Calculated properties

crystal  symmetry  case  functional  remark  E_vac − E_VBM [eV]  lab value
indium gallium telluride (InGaTe2)  -  2D sheet  HSE03  -  5.68  -
ferroelectric LiNbO3(11-20) surface  -  10.4 Å film  r2SCAN  -  6.99  -
rutile SnO2  P42/mnm  (100) surface, 4.8 Å film  RPBE+D3  -  7.89  SnO2 (P42/mnm): ionisation energy = 7.9 eV (valence band maximum relative to vacuum)
O2Si  -  (0001) slab, about 13 Å thick, with Se for the outermost O  PBEsol  -  6.47  -
GeS2  P42/nmc  sheet, 2 layers  LDA  -  5.77  -
ClNZr  R-3m  2D sheet, 1 layer  HSE06  -  7.33  -
Cu2O4S  Fddd  2D sheet, 2 layers  rVV10  -  5.45  -
Pb2SSe(110) surface  P4mm  9.2 Å film  LDA  -  4.92  -
InSbSeTe2  R3m  sheet, 1 layer  PBE+D3(BJ)  doubtful  4.76  -
W2MoS5Se  -  neutral S-on-W antisite (next to 5 S and 1 Se) in a sheet, 27-atom cell  r2SCAN+D3(BJ)  doubtful  5.35  -
3C-SiC  F-43m  (110) surface, 9.2 Å film, hydrogen-capped  PBE0@PBE  -  6.08  -
indium phosphide (InP)  -  (110) slab, about 10 Å thick  PBEsol  -  5.17  -
cadmium zinc sulfide (CdZnS2)  R3m  (11-20)-oriented surface, 3.9 Å film  PW91  -  6.06  -
Al2CO(11-20) surface  P-6m2  5.2 Å film  r2SCAN+rVV10  -  5.00  -
Cs2F6Si(110) surface  Fm-3m  9.4 Å film  vdW-DF2  -  8.14  -
MgSn2GeO4  -  sheet  LDA  doubtful  5.54  -